{"compound": "Li2PtGa", "space_group": "F-43m", "system": "(110) surface, 8.5 Å film", "method": "GGA-PBEsol", "mean density of states in a window of roughly ±0.2 eV centred on E_F [states/eV per atom]": 0.378}
{"compound": "RhCo(101̄1)", "space_group": "R3̄m", "system": "film thickness 6.7 Å", "method": "GGA-PBE", "mean density of states in a window of roughly ±0.2 eV centred on E_F [states/eV per atom]": 1.498, "spin polarization P close to the Fermi level [%]": -18.91, "maximum atom-resolved spin moment [μB]": 1.800}
{"compound": "NbWS₄", "space_group": "Pm", "method": "PBE+D3(BJ)", "mean density of states in a window of roughly ±0.2 eV centred on E_F [states/eV per atom]": 0.441}
{"compound": "FeNi(112̄0)", "space_group": "P6̄m2", "system": "film thickness 7.6 Å", "method": "vdW-DF-C09", "mean density of states in a window of roughly ±0.2 eV centred on E_F [states/eV per atom]": 1.112, "spin polarization P close to the Fermi level [%]": -67.22, "maximum atom-resolved spin moment [μB]": 3.058}
{"compound": "Mg(001)", "space_group": "Fm3̄m", "system": "film thickness 20.3 Å", "method": "GGA-PBE", "mean density of states in a window of roughly ±0.2 eV centred on E_F [states/eV per atom]": 0.504}
{"compound": "BaN₂", "space_group": "C2/c", "method": "r²SCAN", "mean density of states in a window of roughly ±0.2 eV centred on E_F [states/eV per atom]": 0.476}
{"compound": "LuRu2Si2", "space_group": "I4/mmm", "method": "r²SCAN", "mean density of states in a window of roughly ±0.2 eV centred on E_F [states/eV per atom]": 0.446}
{"compound": "Ag3Al", "space_group": "Pmmn", "system": "(100) surface, 6.9 Å film", "method": "LDA", "remark": "doubtful", "mean density of states in a window of roughly ±0.2 eV centred on E_F [states/eV per atom]": 0.453}
{"compound": "Fe₂CoNi(010)", "space_group": "Cm", "system": "film thickness 7.5 Å", "method": "r2SCAN+rVV10", "mean density of states in a window of roughly ±0.2 eV centred on E_F [states/eV per atom]": 0.704, "spin polarization P close to the Fermi level [%]": -53.40, "maximum atom-resolved spin moment [μB]": 3.147}
{"compound": "pyrite-type NiS2", "space_group": "Pa-3", "system": "(001) surface, 5.5 Å film", "method": "r²SCAN", "remark": "doubtful", "mean density of states in a window of roughly ±0.2 eV centred on E_F [states/eV per atom]": 0.379}
{"compound": "HfZrN2", "space_group": "Pmmn", "system": "(001) surface, 11.0 Å film", "method": "r²SCAN", "mean density of states in a window of roughly ±0.2 eV centred on E_F [states/eV per atom]": 0.332}
{"compound": "TiNiGe₂(100)", "space_group": "Pmn2₁", "system": "film thickness 7.7 Å", "method": "r²SCAN", "mean density of states in a window of roughly ±0.2 eV centred on E_F [states/eV per atom]": 0.563}
{"compound": "Ba₂N", "space_group": "R3̄m", "method": "GGA-PBEsol", "mean density of states in a window of roughly ±0.2 eV centred on E_F [states/eV per atom]": 0.665, "average Fermi velocity [10⁵ m/s]": 2.784}
{"compound": "TiH₂", "system": "(110)-oriented film, thickness ~8 Å, Lu replacing the outermost Ti atoms", "method": "WC", "mean density of states in a window of roughly ±0.2 eV centred on E_F [states/eV per atom]": 0.466}
{"compound": "B2 MgSc(110)", "system": "film thickness 7.6 Å", "method": "r²SCAN", "mean density of states in a window of roughly ±0.2 eV centred on E_F [states/eV per atom]": 1.398}
{"compound": "VTaTe₄", "space_group": "P2/m", "system": "two-dimensional structure, 2-layer", "method": "GGA-PBE", "mean density of states in a window of roughly ±0.2 eV centred on E_F [states/eV per atom]": 0.496, "spin polarization P close to the Fermi level [%]": 17.33, "maximum atom-resolved spin moment [μB]": 1.885}
{"compound": "PtCo₂Si₆(001)", "space_group": "Immm", "system": "film thickness 17.1 Å", "method": "GGA-PBEsol", "mean density of states in a window of roughly ±0.2 eV centred on E_F [states/eV per atom]": 0.381}
{"compound": "Fe₄Ni(110)", "space_group": "I4/m", "system": "film thickness 8.9 Å", "method": "GGA-PBEsol", "mean density of states in a window of roughly ±0.2 eV centred on E_F [states/eV per atom]": 1.170, "spin polarization P close to the Fermi level [%]": -61.87, "maximum atom-resolved spin moment [μB]": 2.903}
{"compound": "face-centered cubic Cu", "method": "PBE+D3", "mean density of states in a window of roughly ±0.2 eV centred on E_F [states/eV per atom]": 0.298, "average Fermi velocity [10⁵ m/s]": 11.13}
{"compound": "In₅N₄As", "space_group": "Imm2", "method": "r²SCAN", "mean density of states in a window of roughly ±0.2 eV centred on E_F [states/eV per atom]": 0.089}
{"compound": "MoFe₂B₄(001)", "space_group": "Immm", "system": "film thickness 12.5 Å", "method": "WC", "mean density of states in a window of roughly ±0.2 eV centred on E_F [states/eV per atom]": 0.476, "spin polarization P close to the Fermi level [%]": -47.81, "maximum atom-resolved spin moment [μB]": 1.843}
{"compound": "orthorhombic Ta₂NiSe₅", "system": "two-dimensional structure, 1 monolayer", "method": "vdW-DF", "mean density of states in a window of roughly ±0.2 eV centred on E_F [states/eV per atom]": 0.205}
{"compound": "WMoGe₂Si₂", "space_group": "C2/m", "method": "optB86b-vdW", "mean density of states in a window of roughly ±0.2 eV centred on E_F [states/eV per atom]": 0.130}
{"compound": "PtNiAl₃(112̄0)", "space_group": "P3m1", "system": "film thickness 6.2 Å", "method": "GGA-PBE", "mean density of states in a window of roughly ±0.2 eV centred on E_F [states/eV per atom]": 0.399}
{"compound": "CsCl-type CoAl", "method": "vdW-DF-cx", "mean density of states in a window of roughly ±0.2 eV centred on E_F [states/eV per atom]": 0.410}
{"compound": "Ti₂GaAl", "space_group": "P4/mmm", "method": "GGA-PBE", "mean density of states in a window of roughly ±0.2 eV centred on E_F [states/eV per atom]": 0.813}
{"compound": "CuAl3", "space_group": "P-3m1", "method": "GGA-PBEsol", "mean density of states in a window of roughly ±0.2 eV centred on E_F [states/eV per atom]": 0.329}
{"compound": "CeRh2P2", "space_group": "P4/nmm", "system": "(100) surface, 6.2 Å film", "method": "WC", "mean density of states in a window of roughly ±0.2 eV centred on E_F [states/eV per atom]": 1.329}
{"compound": "Al(001)", "space_group": "Fm3̄m", "system": "film thickness 4.0 Å", "method": "LDA", "mean density of states in a window of roughly ±0.2 eV centred on E_F [states/eV per atom]": 0.528}
{"compound": "NbNiAl₂(100)", "space_group": "I4̄m2", "system": "film thickness 3.8 Å", "method": "LDA", "remark": "doubtful", "mean density of states in a window of roughly ±0.2 eV centred on E_F [states/eV per atom]": 0.648}
{"compound": "HfPtS₂Te₂", "space_group": "Pm", "system": "two-dimensional structure, 2-layer", "method": "LDA", "mean density of states in a window of roughly ±0.2 eV centred on E_F [states/eV per atom]": 0.266}
{"compound": "IrO₂(001)", "space_group": "P4₂/mnm", "system": "film thickness 9.5 Å", "method": "GGA-PBEsol", "mean density of states in a window of roughly ±0.2 eV centred on E_F [states/eV per atom]": 0.662}